Pd4Cu3Sn2 in C2/m / r²SCAN / mean Sn–neighbor distance (12 nearest neighbors): 2.781 Å
monoclinic CoAu5InSn in Pm / GGA-PBEsol / mean Sn–neighbor distance (12 nearest neighbors): 2.920 Å